According to r²SCAN+rVV10, Sn2SeS (#11) (remark: with a line 99% as strong at 226 cm⁻¹) has a wavenumber of the strongest IR band of 127 cm⁻¹. According to r2SCAN, the (101) face of CuTiSi (#62) has an E_surf of 2.1 J/m2. According to r2SCAN, GeSi2Se6 (C2/c) has a G of 16 GPa and a Young's modulus of 39 GPa. According to r2SCAN, GaZn2CuTe4 (#82) has a B_0 of 52 GPa.